Crystal & Space group & Method & Magnetization M [μB per atom] & measured \\
\hline
L10 PtNi & P4/mmm & LDA & 0.23 & PtNi (disordered, Fm-3m): saturation moment per atom = 0.25 μB (disordered, vibrating sample magnetometer) \\
Cu3V4InO12 & Im-3 & PBEsol & 0.07 & - \\
cobalt & Fm-3m & LDA & 1.51 & saturation moment per atom = 1.75 μB (fcc, 0 K) \\
Ni4Mo & R-3m & r2SCAN & 0.52 & - \\